Computed values

crystal; system; method; remark; result
Me-amd transfer from adsorbed Al(N(CH₃)₂)2(Me-amd) to the Al/Ru-terminated RuAl(110) surface (leaving adsorbed Al(N(CH₃)₂)2); Me-amd: N,N'-dimethylacetamidinate; harmonic transition-state theory on r2SCAN+rVV10//rev-vdW-DF2; "the same calculation in rev-vdW-DF2 missed its lab check on barriers; the slab's lower magnetic state isn't used"; "log10 of the forward rate constant in s⁻¹ at 200 °C 9.4; log10 of the forward rate constant in s⁻¹ at 300 °C 10.2; log10 of the forward rate constant in s⁻¹ at 400 °C 10.7; log10 of the reverse reaction rate per site in s⁻¹ at unit coverages and 300 °C 7.8; log₁₀ of the surface reaction probability per collision from the gas phase at 300 °C 0.0"
surface reaction SiICH₃* → CH₃* + SiI* on C54 TiSi₂(131) (Si/Ti termination, a < b < c setting); -; harmonic transition-state theory on rev-vdW-DF2; this method missed its lab check on barriers; "log10 of the forward rate constant in s⁻¹ at 200 °C -1.0; log10 of the forward rate constant in s⁻¹ at 300 °C 1.4; log10 of the forward rate constant in s⁻¹ at 400 °C 3.1; log10 of the reverse reaction rate per site in s⁻¹ at unit coverages and 300 °C -1.1"
Rh(CO)₂* fragmentation step giving Rh(CO)* + CO* on an Rh(111) slab; -; harmonic transition-state theory on rev-vdW-DF2; "this method missed its lab check on barriers; a ligand is bound by another atom than usual"; "log10 of the forward rate constant in s⁻¹ at 200 °C 10.0; log10 of the forward rate constant in s⁻¹ at 300 °C 10.6; log10 of the forward rate constant in s⁻¹ at 400 °C 11.0"
SiHCl₃* → SiCl₃* + H* over Si-terminated tetragonal MoSi₂(112) in the presence of 8.1 CO per nm²; surface cell area 1.24 nm²; harmonic transition-state theory on optB88-vdW//rev-vdW-DF2; "the same calculation in rev-vdW-DF2 missed its lab check on clean surfaces' barriers; the surface itself rearranges; the layer rearranges into a lower form than its reference; an adsorbed state may be short-lived; the layer has a lower arrangement that the search missed; counts from the reactant's rearranged layer; the top may be too high, as its layer is in a higher form than the reactant's; may include a further rebuilding of the surface; only an estimate, as no saddle converged; may be too fast, as any rise to the separated fragments isn't counted"; "log10 of the forward rate constant in s⁻¹ at 200 °C 4.6; log10 of the forward rate constant in s⁻¹ at 300 °C 5.8; log10 of the forward rate constant in s⁻¹ at 400 °C 6.7"